Calculated properties

[CCSD(T)//ωB97X-D3(BJ)] gas-phase dissociation VO(OMe)2 → V(OMe)2 + O (remark: not checked against measurements; some of this molecule's thresholds have a large triples correction): BDE at 0 K = 6.28 eV
[r2SCAN with HSE06 band edges] anatase TiO2 (I41/amd), Cr replacing Ti, at the chemical-potential limit giving the lowest formation energy, Δμ(Cr) = -4.49 eV, Δμ(Ti) = -7.8 eV (elemental references) (remark: not checked against measurements): E_form at the VBM (q = +2) = -1.99 eV, E_form at the VBM (q = +1) = -0.84 eV, E_form at the VBM (q = 0) = 0.73 eV, E_form at the VBM (q = -1) = 2.83 eV
[transition-state theory on rev-vdW-DF2//r2SCAN+rVV10] amorphous Si3N4 with 4.3 NH2 and 4.3 NH per nm², tricarbonyl(2,3-dimethylbutadiene)ruthenium adsorbed on a full inhibitor layer of butanal (bound by butanal → C4H8O*; 0.9 per nm²), 1.16 nm² cell (remark: not checked against measurements; one patch of a glass that a learned potential made; the slab has a lower form; with estimated vibrations): Arrhenius activation energy Ea,des for desorption of the intact molecule, T = 250 °C = 0.58 eV, base-10 logarithm of the rate constant for desorption of the intact molecule in s⁻¹ at 150 °C = 11.5, base-10 logarithm of the rate constant for desorption of the intact molecule in s⁻¹ at 250 °C = 12.8
[RPBE ΔSCF on r2SCAN+rVV10 geometries] pristine Mo(110), C atom (in C2H5; bonded to 2 H and C, and to 3 Mo of the surface) of reacted EtI (split into C2H5 (on Mo) and I (on Mo)), adsorbate coverage of 0.89 per nm² (remark: its lab check passed, but had no case like this; other products may be lower): Fermi-referenced C 1s XPS binding energy calibrated to a single measured peak = 284.72 eV
[r2SCAN] amorphous indium gallium zinc oxide with an atomic ratio of In:Ga:Zn = 4:2:3, O atom (bonded to 2 In and 1 Ga; 3.11 Å from the defect) at an O vacancy holding one H (charge +1; as H on metal; the missing O was bonded to 1 In, 1 Ga and 1 Zn; nearest metals Ga at 1.9 Å, Zn at 2.3 Å, In at 2.6 Å, Zn at 3.0 Å and In at 3.5 Å) (remark: such values missed their lab check; a learned potential made the glass): ¹⁷O C_Q = 4.39 MHz, asymmetry parameter of the nuclear quadrupole interaction = 0.01
[ωB97M-V//ωB97X-D3(BJ)] gas-phase ion-pair formation e⁻ + ZnMe(OPh) → ZnMe⁺ + OPh⁻ + e⁻ (remark: not checked against measurements): thermochemical onset at 0 K = 8.22 eV
[transition-state theory on ωB97M-V//r2SCAN+rVV10] a-SiO2 slab with 4.1 surface OH per nm², reaction O-H* + Ta(NMe2)5 → O-Ta(NMe2)4* + HNMe2 (Ta(NMe2)5 = pentakis(dimethylamido)tantalum) at a full inhibitor layer of acetic acid (bound by AcOH + OH* → C2H3O2* + H2O; 3.4 per nm²), A = 1.45 nm², P = 10 Pa (remark: not checked against measurements; one patch of a glass that a learned potential made; the slab has a lower form; with estimated vibrations): log10(r_net / s⁻¹) per site at 150 °C, competing reactions neglected = -12.4, log10(r_net / s⁻¹) per site at 250 °C, competing reactions neglected = -11.0, log10(r_net / s⁻¹) per site at 350 °C, competing reactions neglected = -10.0
[transition-state theory on rev-vdW-DF2//r2SCAN+rVV10] bare Cu(111) surface, reaction Hf(MeCp)2Me(OMe) → Hf(MeCp)2(OMe)* + Me* (Hf(MeCp)2Me(OMe) = methoxo(methyl)bis(methylcyclopentadienyl)hafnium) at a full inhibitor layer of butylphosphonic acid (bound by BuPO3H2 → PC4H10O3* + ½ H2; 5.4 per nm²), A = 1.48 nm², P = 10 Pa (remark: not checked against measurements; a surface atom is drawn up, over an unknown barrier; from a constrained structure, not a true saddle; the inhibitors move aside, over an unknown barrier; the top may be a constrained point on the way into the layer; with estimated vibrations): Arrhenius Ea of the reaction from the adsorbed state at 250 °C = 3.00 eV, log10[k(250 °C)/s⁻¹] for the adsorbed precursor state reacting = -16.2, log10(forward TOF / s⁻¹) at 250 °C, without the back reaction = -27.1
[r2SCAN+rVV10] Si27C18O45H54 supercell representing low-k OSG (SiCOH) with 2 terminal methyls per 3 Si, one Ar atom, at rest in the lowest-energy site of one cell, centered 2.9 Å from the nearest atom of the pristine glass, shortest contact Ar–H 3.01 Å (remark: the glass is a bond-switching model): highest harmonic frequency of the guest (host atoms fixed) = 40 1/cm, 2nd highest harmonic vibrational wavenumber of the guest in the rigid glass = 30 1/cm
[rev-vdW-DF2] SiH2Br* dissociation to SiHBr* + H* at the (110) surface of tungsten (remark: this method missed its lab check): activation energy from the adsorbed reactant = 0.03 eV
[CCSD(T)//ωB97X-D3(BJ)] gaseous Ru(CO)(N2), name: carbonyl(dinitrogen)ruthenium (remark: not checked against measurements): ionization energy without geometry relaxation = 7.45 eV, IP_ad = 7.34 eV, electron affinity (vertical) = 1.37 eV, AEA = 1.51 eV, vertical detachment energy of the anion = 1.54 eV
[r2SCAN] cubic Rh (Fm-3m), free-standing (111) slab, 1.1 nm thick,, 5 ML thick (remark: magnetic here, unlike the bulk, perhaps spuriously): relaxed d_1,2 (top layer = 1) = 2.160 Å, relaxed d_2,3 (top layer = 1) = 2.196 Å, relaxed d_3,4 (top layer = 1) = 2.197 Å
[r2SCAN + T-matrix and Boltzmann transport] 3C-SiC (F-43m), Sb replacing Si, q = +1, without phonon-carrier scattering (remark: this method missed its lab check on dopants that give free carriers; the defect's scattering is probably a little low; may not be converged in the phonon mesh; rough, as it's largely extrapolated to long waves): lattice thermal conductivity κL (300 K, 1e21 defects/cm³) = 71.7 W m⁻¹ K⁻¹
[HSE06] V_O + NH complex near the a-Al2O3/a-InGaZn4O7 interface, depth in a-Al2O3 = 0.1 Å, relative to interface 1 (remark: one site in one model; a nearby site is lower; a lower state of another sort isn't counted; a lower structure may be missing; includes a wider rearrangement of the stack; not checked against measurements): NH-radical binding energy (bound if >0), q = +2 before and after binding = 2.81 eV, energy released on binding a free NH radical with the Fermi level at the top of the amorphous InGaZn4O7 valence band = 2.81 eV, Eb(NH) (free-radical reference, EF at mid-gap of a-InGaZn4O7, positive if bound) = 2.81 eV
[r2SCAN] PdAl (P213), Cl on Al's site (remark: not checked against measurements): defect formation energy relative to the lowest-energy Cl site at the Pd-rich limit where a native defect becomes spontaneous = 0.00 eV, defect formation energy relative to the lowest-energy Cl site at the Al-rich limit where a native defect becomes spontaneous = 1.31 eV, formation energy relative to the most stable Cl site, at the midpoint of the chemical potential range = 0.00 eV
[HSE06] rhombohedral ZnInGaO4 (R3m), Hf replacing Zn, ordered model, q = +2 (remark: its small supercell probably lowers the symmetry): Hf–O distance to the 3 nearest O neighbors = 1.97 Å, longitudinal force constant ΦL(Hf–O) for the 3 O atoms nearest to Hf = 16.4 eV/Å², 4th shortest Hf–O interatomic distance = 1.98 Å, bond-stretching force constant k between Hf and its 4th closest O atom = 13.6 eV/Å², 5th shortest Hf–O interatomic distance = 2.30 Å, bond-stretching force constant k between Hf and its 5th closest O atom = 0.7 eV/Å²